Task: estimate the PET-OMAD-S (machine-learned potential) result for HfZrTa2Ge2 (hafnium zirconium tantalum germanide) [I4mm] (remark: without LO-TO splitting).
Answer: highest zone-center phonon 236 cm-1

Q: What does LDA give for TiSiC2 [R3m] (+2% biaxial strain in the (0001) plane)?
A: The energy relative to the unstrained cell is 11.64 meV/atom and the mean in-plane stress, positive in tension is 8.004 GPa.

Task: estimate the EAM (force field) result for Pt6MgAl [Fm-3m].
Answer: lowest optical phonon at the zone centre (negative if imaginary) 61.08 cm⁻¹

Q: What does LDA give for B2 NiAl [Pm-3m] (-1% uniaxial strain along [110])?
A: The calculated band gap is 0.00 eV.
Experiment gives unstrained NiAl (CsCl structure, Pm-3m) a band gap of 0 eV (metallic, no gap).

Q: What does GGA-PBEsol give for Al8 As6 P1 Sb1 [R3m] (remark: without LO-TO splitting)?
A: The highest zone-center phonon is 434 cm-1.

Task: estimate the SCAN+rVV10 result for platinum monogermanide [Imm2].
Answer: density of states within about 0.4 eV of the Fermi level 0.431 states/eV per atom

Q: What does PET-OMAD-S (machine-learned potential) give for Br6 Li2 P1 Rb1 [R-3]?
A: The lowest optical phonon at the zone centre (negative if imaginary) is 41.35 cm⁻¹.

Q: What does GGA-PBEsol give for Ge1 Mg2 O4 Zn1 [Pmm2] (remark: without LO-TO splitting)?
A: The highest zone-center phonon is 551 cm-1.

Q: What does WC give for TaAu5 [Cmmm]?
A: The density of states within about 0.2 eV of the Fermi level is 0.713 states/eV per atom.

Task: estimate the r²SCAN result for tin(IV) sulfide [Pbcn].
Answer: density 4.507 g/cm³, mean distance to the nearest neighbour 2.527 Å, lattice constant a 5.851 Å, lattice constant b 7.226 Å, lattice constant c 6.373 Å and mean distance from the Sn site to its 7 nearest neighbours 2.751 Å
Experiment gives SnS2 (P-3m1) a density of 4.5 g/cm³ (288 to 298 K).

Q: What does LDA give for LaAlIn2O6 (lanthanum aluminum indium oxide) [R-3]?
A: The volume is 13.5 Å³/atom.

Q: What does LDA give for NaN3 [R-3m]?
A: The formation energy is -0.32 eV/atom.
When NaN3 (R-3m) is measured, the formation enthalpy is 22 kJ/mol (298 K).